[DFT-r2SCAN] Hf4Co7Ge6 in Im-3m: elastic modulus c11 = 304 GPa, elastic modulus c12 = 110 GPa, elastic modulus c44 = 121 GPa
[DFT-r2SCAN] Rh₃Zr₂Y in P4/mmm: elastic modulus c11 = 172 GPa, elastic modulus c12 = 133 GPa, elastic modulus c13 = 109 GPa, elastic modulus c33 = 186 GPa, elastic modulus c44 = 36.9 GPa, elastic modulus c66 = 42.7 GPa
[DFT-r2SCAN] La₈Ge₅P in I4̄: elastic modulus c11 = 101 GPa, elastic modulus c12 = 32.3 GPa, elastic modulus c13 = 31.3 GPa, elastic modulus c33 = 94.9 GPa, elastic modulus c44 = 25.5 GPa, elastic modulus c66 = 26.0 GPa
[DFT-r2SCAN] HfPN₃ in C2/c: elastic modulus c44 = 158 GPa, elastic modulus c55 = 99.2 GPa, elastic modulus c66 = 125 GPa, elastic modulus c15 = 36.8 GPa, elastic modulus c25 = -16.5 GPa, elastic modulus c35 = 76.5 GPa
[r2SCAN+U] Ti₄Ba₃O₉ in C2: elastic modulus c11 = 221 GPa, elastic modulus c12 = 104 GPa, elastic modulus c13 = 57.6 GPa, elastic modulus c22 = 236 GPa, elastic modulus c23 = 71.8 GPa, elastic modulus c33 = 270 GPa
[DFT-r2SCAN] Ca6Zn5Si in Cmmm: elastic modulus c44 = 37.7 GPa, elastic modulus c55 = 37.9 GPa, elastic modulus c66 = 16.2 GPa
[DFT-r2SCAN] MgVN2 in P2/c: elastic modulus c46 = -19.7 GPa
[DFT-r2SCAN] NaSb3F10 in P63: elastic modulus c11 = 55.7 GPa, elastic modulus c12 = 26.6 GPa, elastic modulus c13 = 9.1 GPa, elastic modulus c33 = 24.8 GPa, elastic modulus c44 = 8.8 GPa
[DFT-r2SCAN] Ni₂ZrLaAs₂ in P3̄m1: elastic modulus c11 = 233 GPa, elastic modulus c12 = 114 GPa, elastic modulus c13 = 82.5 GPa, elastic modulus c33 = 166 GPa, elastic modulus c44 = 63.9 GPa, elastic modulus c14 = 9.3 GPa
[DFT-r2SCAN] UFe2P2 in I4/mmm: elastic modulus c11 = 269 GPa, elastic modulus c12 = 84.2 GPa, elastic modulus c13 = 81.3 GPa, elastic modulus c33 = 216 GPa, elastic modulus c44 = 106 GPa, elastic modulus c66 = 62.2 GPa
[DFT-r2SCAN] PtNbB in Cmcm: elastic modulus c44 = 180 GPa, elastic modulus c55 = 214 GPa, elastic modulus c66 = 185 GPa
[DFT-r2SCAN] Ti4GaAl3 in Pmmm: elastic modulus c44 = 121 GPa, elastic modulus c55 = 82.7 GPa, elastic modulus c66 = 123 GPa